Relaxed structures from a DFT study of the reaction RuF5* + H* → RuF4* + HF* on Ru/Si-terminated CsCl-type RuSi(110) precovered with 10.3 H per nm²

They can include metastable forms and reference structures, such as a clean host or a free molecule. Learned potentials proposed many of the starting structures, and made any amorphous part.

A slab (H10Ru32Si32), relaxed in rev-vdW-DF2 with the first 32 atoms held:
74
Lattice="10.1525 0 0 -3.3842 9.5719 0 0 0 22.5" pbc="T T F"
Ru 0.846 1.196 6
Si 3.384 1.196 6
Ru 5.922 1.196 6
Si 8.46 1.196 6
Si 0 3.59 6
Ru 2.538 3.59 6
Si 5.076 3.59 6
Ru 7.614 3.59 6
Ru -0.846 5.982 6
Si 1.692 5.982 6
Ru 4.23 5.982 6
Si 6.768 5.982 6
Si -1.692 8.375 6
Ru 0.846 8.375 6
Si 3.384 8.375 6
Ru 5.922 8.375 6
Si 0 0 8.072
Ru 2.538 0 8.072
Si 5.076 0 8.072
Ru 7.614 0 8.072
Ru -0.846 2.393 8.072
Si 1.692 2.393 8.072
Ru 4.23 2.393 8.072
Si 6.768 2.393 8.072
Si -1.692 4.786 8.072
Ru 0.846 4.786 8.072
Si 3.384 4.786 8.072
Ru 5.922 4.786 8.072
Ru -2.538 7.179 8.072
Si 0 7.179 8.072
Ru 2.538 7.179 8.072
Si 5.076 7.179 8.072
Ru 0.831 1.204 10.143
Ru 5.92 1.197 10.069
Si 8.445 1.173 10.146
Ru 7.671 3.539 10.145
Si 5.085 3.595 10.145
Ru 4.187 6.015 10.122
Ru 5.962 8.349 10.134
Ru 0.857 8.363 10.127
Si 3.422 1.223 10.166
Si 0.003 3.577 10.211
Ru 2.489 3.627 10.159
Ru -0.846 5.977 10.187
Si 1.694 5.99 10.19
Si 6.752 5.98 10.186
Si -1.7 8.362 10.2
Si 3.379 8.388 10.157
Ru 7.598 0.004 12.092
Ru 4.287 2.432 12.103
Ru 5.898 4.755 12.09
Si 8.359 4.818 12.147
Si 0.045 0.008 12.212
Ru 2.58 0.013 12.172
Si 5.072 0.029 12.221
Si 1.782 2.34 12.16
Si 0.001 7.227 12.203
Si 5.072 7.151 12.188
Si 6.762 2.416 12.322
Si 3.415 4.78 12.285
Ru 2.532 7.186 12.27
Ru 7.591 7.204 12.316
Ru 9.304 2.318 12.357
Ru 0.818 4.783 12.384
H -0.035 3.546 13.362
H -0.227 1.513 13.644
H 8.322 2.611 13.641
H 3.276 6.712 13.643
H 1.834 7.811 13.613
H 1.727 4.411 13.686
H 0.172 5.502 13.692
H -1.836 6.671 13.675
H 6.856 7.739 13.673
H 2.676 0.005 13.806
